Computed values

Within DFT-r2SCAN, an O atom (bonded to 1 In, 1 Ga and 1 Zn; 2.65 Å from the defect) at interstitial H (charge -1; as a hydroxyl; nearest metals Zn at 2.4 Å, In at 2.5 Å, In at 2.5 Å, In at 2.6 Å and Ga at 2.9 Å) in low-density a-InGaZnO4 (ρ = 5.53 g/cm³) (remark: not checked against measurements; a learned potential made the glass; it may ionize in a larger cell; metals trap two of the electrons, and in HSE06 such forms are almost never as stable as charge +1; without the cell's charged background, about 0.2 eV higher per unit of positive charge; with the core hole its sign may differ) is found to have an O 1s binding energy shift without final-state effects, relative to the O average in the defect-free film of -0.55 eV and an O 1s BE shift (initial state only, same atom, defective minus pristine) of -0.02 eV.

An O atom (bonded to 3 Ga; 3.36 Å from the defect) at an O vacancy holding one H (charge -1; as H on metal; the missing O was bonded to 4 Ga; nearest metals Ga at 1.9 Å, Ga at 2.1 Å, Ga at 2.2 Å, Ga at 2.3 Å and Ga at 3.2 Å) in amorphous Ga2O3 was studied in DFT-r2SCAN (remark: not checked against measurements; a learned potential made the glass; metals trap two of the electrons, and in HSE06 such forms are almost never as stable as charge +1; without the cell's charged background, about 0.2 eV higher per unit of positive charge; with the core hole its sign may differ), where its O 1s binding energy shift without final-state effects, relative to the O average in the defect-free film equals -0.07 eV and its O 1s BE shift (initial state only, same atom, defective minus pristine) equals 0.22 eV.

Within DFT-r2SCAN, an O atom (bonded to 4 Zn; 3.50 Å from the defect) at an O vacancy holding two H (charge +2; as one H on metal and a hydroxyl; the missing O was bonded to 1 In and 3 Zn; nearest metals Zn at 1.9 Å, Zn at 2.0 Å, Zn at 2.4 Å, In at 2.6 Å and Ga at 3.1 Å) in amorphous multicomponent oxide with In, Ga and Zn cations in a mole ratio of 1:1:4 (remark: not checked against measurements; a learned potential made the glass; without the cell's charged background, about 0.2 eV higher per unit of positive charge; with the core hole its sign may differ) is found to have an O 1s binding energy shift without final-state effects, relative to the O average in the defect-free film of 0.28 eV and an O 1s BE shift (initial state only, same atom, defective minus pristine) of 0.16 eV.

An O atom (bonded to 2 In, 1 Ga and 1 Zn; 3.62 Å from the defect) at interstitial H (charge -1; as a hydroxyl; nearest metals Zn at 2.3 Å, Ga at 2.4 Å, Ga at 2.4 Å, In at 2.8 Å and In at 2.9 Å) in amorphous In-Ga-Zn oxide (In:Ga:Zn = 2:2:1) was studied in DFT-r2SCAN (remark: not checked against measurements; a learned potential made the glass; it may ionize in a larger cell; metals trap two of the electrons, and in HSE06 such forms are almost never as stable as charge +1; without the cell's charged background, about 0.2 eV higher per unit of positive charge; with the core hole its sign may differ), where its O 1s binding energy shift without final-state effects, relative to the O average in the defect-free film equals 0.22 eV and its O 1s BE shift (initial state only, same atom, defective minus pristine) equals 0.07 eV.